When MnSiO₄ in P2₁3 is calculated with PBE+U, the volume per atom is 17.8 Å³/atom.

We ran r2SCAN on a sheet of ZrSe2 (+3% uniaxial strain in its plane, at right angles to a shortest lattice vector) and found that its computed energy gap is 0.71 eV.